Formula; Space group; Theory; Result
Rb2Hg2Te2S; C2/m; r2SCAN+rVV10; "mercury electric field gradient (Vzz) 21.4 ×10²¹ V/m²; EFG asymmetry parameter η at the Hg site 0.12"
Ba2RhIrGa6; C2/m; DFT (r2SCAN); "iridium electric field gradient (Vzz) -9.94 ×10²¹ V/m²; EFG asymmetry parameter η at the Ir site 0.69; abs(CQ) for Ir 196 MHz; highest NQR transition frequency for Ir 106 MHz"
Ba3InRuIrO9; P6_3mc; DFT (r2SCAN); "iridium electric field gradient (Vzz) 38.7 ×10²¹ V/m²; EFG asymmetry parameter η at the Ir site 0.07; abs(CQ) for Ir 764 MHz; highest NQR transition frequency for Ir 382 MHz"
YAu3; P6_3/mmc; DFT (r2SCAN); "gold electric field gradient (Vzz) -8.88 ×10²¹ V/m²; EFG asymmetry parameter η at the Au site 0.53; abs(CQ) for Au 117 MHz; highest NQR transition frequency for Au 61.4 MHz"
BaPt2Cu3; P6/mmm; DFT (r2SCAN); "platinum electric field gradient (Vzz) -19.5 ×10²¹ V/m²; EFG asymmetry parameter η at the Pt site 0.00"
Ba2LaAu6; P6/mmm; DFT (r2SCAN); "gold electric field gradient (Vzz) 29.3 ×10²¹ V/m²; EFG asymmetry parameter η at the Au site 0.34; abs(CQ) for Au 387 MHz; highest NQR transition frequency for Au 197 MHz"
Fe2IrPd2Pt2; C2/m; DFT (r2SCAN); "platinum electric field gradient (Vzz) -2.95 ×10²¹ V/m²; EFG asymmetry parameter η at the Pt site 0.98"
Rh6IrPt; P4/mmm; DFT (r2SCAN); "iridium electric field gradient (Vzz) -2.30 ×10²¹ V/m²; EFG asymmetry parameter η at the Ir site 0.00; abs(CQ) for Ir 45.3 MHz; highest NQR transition frequency for Ir 22.7 MHz; platinum electric field gradient (Vzz) 0.85 ×10²¹ V/m²; EFG asymmetry parameter η at the Pt site 0.00"
Ni5Ir4Si4; I4/m; DFT (r2SCAN); "iridium electric field gradient (Vzz) -8.56 ×10²¹ V/m²; EFG asymmetry parameter η at the Ir site 0.77; abs(CQ) for Ir 169 MHz; highest NQR transition frequency for Ir 92.4 MHz"
cubic Laves phase ZrIr2; -; DFT (r2SCAN); "iridium electric field gradient (Vzz) -21.4 ×10²¹ V/m²; EFG asymmetry parameter η at the Ir site 0.00; abs(CQ) for Ir 422 MHz; highest NQR transition frequency for Ir 211 MHz"
Ba8Pd5Pt; I-4; DFT (r2SCAN); "platinum electric field gradient (Vzz) -11.1 ×10²¹ V/m²; EFG asymmetry parameter η at the Pt site 0.00"
SrIr3Si7; R-3c; DFT (r2SCAN); "iridium electric field gradient (Vzz) 5.96 ×10²¹ V/m²; EFG asymmetry parameter η at the Ir site 0.88"
CuIrF6; P-1; r2SCAN+U; "iridium electric field gradient (Vzz) -33.9 ×10²¹ V/m²; EFG asymmetry parameter η at the Ir site 0.23"
Cs6Rb2Au2O; C2/m; DFT (r2SCAN); "gold electric field gradient (Vzz) -5.54 ×10²¹ V/m²; EFG asymmetry parameter η at the Au site 0.09"
Ca5Pt3; P6_3/mcm; DFT (r2SCAN); "platinum electric field gradient (Vzz) -16.3 ×10²¹ V/m²; EFG asymmetry parameter η at the Pt site 0.15"
Na3OsO4(OH)2; P2_1/m; DFT (r2SCAN); "osmium electric field gradient (Vzz) -13.0 ×10²¹ V/m²; EFG asymmetry parameter η at the Os site 0.63; abs(CQ) for Os 271 MHz; highest NQR transition frequency for Os 144 MHz"
Pb2CdOsO6; P2_1/c; DFT (r2SCAN); "osmium electric field gradient (Vzz) -3.44 ×10²¹ V/m²; EFG asymmetry parameter η at the Os site 0.86"
HgCdRe2O8; C2/m; r2SCAN+rVV10; "rhenium electric field gradient (Vzz) 0.49 ×10²¹ V/m²; EFG asymmetry parameter η at the Re site 0.16"
UPt4Ge12; Im-3; DFT (r2SCAN); "platinum electric field gradient (Vzz) 6.83 ×10²¹ V/m²; EFG asymmetry parameter η at the Pt site 0.00; EFG asymmetry parameter η at the Ge site 0.28"
Ca4IrPd; C2/c; DFT (r2SCAN); "iridium electric field gradient (Vzz) -32.1 ×10²¹ V/m²; EFG asymmetry parameter η at the Ir site 0.23; abs(CQ) for Ir 633 MHz; highest NQR transition frequency for Ir 319 MHz"
LaPtCu; P6_3/mmc; DFT (r2SCAN); "platinum electric field gradient (Vzz) 24.1 ×10²¹ V/m²; EFG asymmetry parameter η at the Pt site 0.00"
Sr2Pd3PtGe4; P-4m2; DFT (r2SCAN); "platinum electric field gradient (Vzz) 6.75 ×10²¹ V/m²; EFG asymmetry parameter η at the Pt site 0.00"
Hf3PtCu2; P-3m1; DFT (r2SCAN); "platinum electric field gradient (Vzz) 8.29 ×10²¹ V/m²; EFG asymmetry parameter η at the Pt site 0.00"
Ba3PtGe3; C2/m; DFT (r2SCAN); "platinum electric field gradient (Vzz) 26.0 ×10²¹ V/m²; EFG asymmetry parameter η at the Pt site 0.75"